r2SCAN meta-GGA gives Na incorporated on the Zn sublattice next to Na incorporated on the Zn sublattice (Na_Zn–Na_Zn) in sphalerite (zinc sulfide) (charge 0) a Bader charge of one S atom 4.5 Å from the defect center of -0.96 e, a S Bader charge averaged over 2 atoms located 4.9 Å from the center of the defect of -0.97 e, a Bader charge of one Zn atom 5.0 Å from the defect center of 0.87 e and a Bader charge of one S atom 5.3 Å from the defect center of -0.99 e.
rev-vdW-DF2 predicts that the S/Rh(110) penetration TS (1.6 S atoms/nm², between its most stable site up to 2.15 Å deep and that 2.15 to 4.3 Å deep) (remark: the saddle leads to a state with a displaced host atom) has a S Bader charge of -0.15 e.
r2SCAN meta-GGA predicts that interstitial S (S_i) in tantalum nitride (TaN) (P-62m) (another low site, S takes a site of N and pushes that atom out, S next to 5 Ta and 3 N, host N displaced off the lattice sites, 0.20 Å from the nearest ideal N site) has a Bader charge on S of -1.22 e and a volume of the S atom's Bader basin of 14.8 Å3.
r2SCAN meta-GGA gives S on a lattice site next to Bi on a lattice site (S_Ge–Bi_Ge) in germanium (Ge) (at the measured lattice, charge -1, atom: S with 3 Ge at 2.27 to 2.84 Å, part of the defect) a ground-state Bader charge of S of -0.85 e.